a collision-limit estimate on PBE0-D3(BJ) predicts that the gas-phase reaction NH2I → NHI + H (remark: not checked against measurements) has an upper-bound log10 k(p→∞) at 200 °C, with k in s⁻¹ of -25.5, an upper-bound log10 k(p→∞) at 300 °C, with k in s⁻¹ of -18.2 and an upper-bound log10 k(p→∞) at 400 °C, with k in s⁻¹ of -12.9.

optB88-vdW//rev-vdW-DF2 predicts that NiSi(111) slab with Ni/Si termination and a CH adsorbate layer (slab area 1.16 × 10⁻¹⁴ cm² per cell) (remark: not checked against measurements; the surface itself rearranges) has a mean energy of formation per adsorbate from CH₄(g) and H₂(g) at 6.9 per nm² of 1.20 eV, a mean energy of formation per adsorbate from CH₄(g) and H₂(g) at 10.4 per nm² of 1.31 eV, a mean energy of formation per adsorbate from CH₄(g) and H₂(g) at 11.2 per nm² of 1.39 eV and a mean energy of formation per adsorbate from CH₄(g) and H₂(g) at 12.1 per nm² of 1.54 eV.

DFT (r2SCAN) gives La_Hf in a stack of (001)-oriented m-HfO₂ between (001)-oriented TaC electrodes (mixed C/O site (1 C, 5 O), 2.6 Å from the electrode's outermost plane at interface 1, 7.5×10¹³ cm⁻²) (remark: one site in one model; includes another atom's leaving its site; another form of the defect shifts it differently; only its sign was checked against measurements) a change in electron barrier height, ΔΦB,n (positive = higher EWF) of 0.37 eV.

DFT (LDA) gives HfO₂:Ti (Pca2₁, Ti on 18.8% of cation sites) (no applied stress, one SQS realization with cell contents Hf₂₆Ti₆O₆₄) an average low-frequency dielectric constant at constant strain of 26.2, an ε11^S (static, a = long axis) of 23.7, an ε22(0), electronic plus ionic, at fixed strain of 29.7 and a static dielectric constant parallel to the polarization axis c at constant strain of 25.3.

DFT (PBEsol) predicts that Cl substituting for Mo at the (114)[1-10] symmetric tilt grain boundary in C11b MoSi2 (one solute atom per 0.81 nm²) (remark: not checked against measurements; the fracture surfaces are metastable) has a change in ideal work of separation per segregant atom, Rice-Wang thermodynamic model, segregant at its most favourable site on either fracture surface (negative if embrittling) of -5.79 eV.

PBEsol on rescaled r2SCAN geometries gives the Mo-C pair (Mo on Cu's site and interstitial C) in Cu (space group Fm-3m) (108-site supercell, 1.88 Å apart, sharing 4 host neighbours, C beside 5 Cu) (remark: not checked against measurements) a binding energy Eb (positive values indicate an attractive interaction) of 1.230 eV.

ωB97M-V/SMD//B3LYP-D4 predicts that neutral aqueous hydrolysis of the Si-O bond in the HSQ model cluster SiH₂(OH)-OSiH₃ (alt. to lowest path found, associative mechanism, pure H₂O, 3 additional explicit H₂O) (remark: this method missed its lab check; the vibrations don't confirm a saddle) has a largest free energy barrier at 25 °C measured from the reactants or any preceding minimum of 86.4 kJ/mol.

PBE0-D3(BJ)//ωB97X-D3(BJ) predicts that the gas-phase dissociative ionization e⁻ + BCl2(dmae) → BCl(dmae) + Cl⁺ + 2 e⁻ (dmae: 2-dimethylaminoethoxo) (remark: not checked against measurements) has a thermodynamic threshold (T = 0 K) of 18.01 eV.

optB88-vdW//r2SCAN+rVV10 gives an inhibitor layer of ethanol (bound by EtOH → C2H5O* + H*, opening a bond of the surface) on Si(100)-(2×1), with one H on each dimer atom (1.18 nm² cell) (remark: r2SCAN+rVV10 missed its lab check on layers' densities and losses; this layer may not form) a ΔE per molecule added, θ = 0 → 0.8 nm⁻² of -1.09 eV, a ΔE per molecule added, θ = 0.8 → 1.7 nm⁻² of -1.23 eV, a ΔE per molecule added, θ = 1.7 → 2.5 nm⁻² of -0.63 eV and a ΔE per molecule added, θ = 2.5 → 3.4 nm⁻² of -0.66 eV.

r2SCAN+rVV10 predicts that wz-AlN:Zn,Hf with 25% Zn and 25% Hf as percentages of all cation sites (no applied stress, one SQS realization with cell contents Al₂₄Zn₁₂Hf₁₂N₄₈) (remark: not checked against measurements) has a lattice constant a of 3.277 Å and a unit-cell dimension along the c axis of 5.056 Å.

hybrid DFT (HSE06) gives interstitial oxygen in amorphous indium gallium zinc oxide (In:Ga:Zn = 3:2:1) (at a site where it rests at charge 0 as a peroxide ion, with O bonded to Zn at 2.10 Å, In at 2.13 Å, In at 2.37 Å, and O bonded to Ga at 2.08 Å, In at 2.27 Å, In at 2.58 Å, Fermi level at the conduction band minimum, against ½O2) (remark: a learned potential made the glass; not checked against measurements, and a related check on crystals missed; one site in one model) an E_form, charge state 0 of 1.03 eV and an E_form, charge state -2 of -0.44 eV.

r2SCAN+rVV10 gives a B atom (bonded to 3 C) of gaseous triethylborane (BEt3) (isolated molecule) a bond length d(B-C) of 1.57 Å.

rev-vdW-DF2 gives CNH₂* → CNH* + H* on Mo(111) (remark: not checked against measurements) a reaction energy relative to isolated adsorbed species, without coadsorbate interactions of -0.40 eV.

rev-vdW-DF2 gives atomic Cl adsorbed on bare TiN(111), ending in Ti (1.08 adsorbates per nm²) (remark: the same calculation in r2SCAN+rVV10 missed its lab check) a ΔE_ads (negative means binding) of -5.36 eV and an E(adsorbate/surface) − E(surface) − ½E(Cl₂) of -3.94 eV.

PBE0-D3(BJ)//ωB97X-D3(BJ) gives the gas-phase dissociative electron attachment e⁻ + SnEtCl2 → SnEtCl⁻ + Cl (remark: not checked against measurements) a thermodynamic threshold (T = 0 K) of 1.44 eV.

DFT (PBEsol) gives interstitial C at the coincidence interface of Al3Sc(111) with Si-terminated 3C-SiC(111) (areal solute density 1/1.16 nm⁻², commensurate 4:13 surface cells, θ = 13.9°, ε(SiC) = 4.1%, 4.1%) (remark: the same calculation in r2SCAN missed its lab check; an idealized interface, with no sites tried inside the SiC; the conductor would break within itself first; includes a transfer of charge that parted faces wouldn't have) an effect of solute on work of separation, per solute atom, Rice-Wang (positive = cohesion-enhancing, negative = embrittling), SiC-side fracture surface carrying the solute of 0.13 eV.